| Crystal | Space group | System | Method | Surface formation energy [J/m^2] |
|---|---|---|---|---|
| LaRh2P2 | P4/nmm | (100) surface, 6.2 Å film | SevenNet-l3i5 (machine-learned potential) | 1.06 |